DFT results

Crystal, System, Theory, Remark, "Relative resistivity change in a transverse magnetic field (orbital effect, averaged over three axes, B times mean free path of 100 T nm) [%]", "Relative resistivity change in a transverse magnetic field (orbital effect, averaged over three axes, B times mean free path of 1000 T nm) [%]", "Longitudinal orbital magnetoresistance Δρ/ρ at Bℓ = 100 T nm, averaged over three axes [%]", "Longitudinal orbital magnetoresistance Δρ/ρ at Bℓ = 1000 T nm, averaged over three axes [%]"
MoSi2-type Zr₂Pd, structure optimized with r2SCAN, PBEsol + Boltzmann transport with a constant mean free path, not checked against measurements, 0.71, 25, 0.36, 13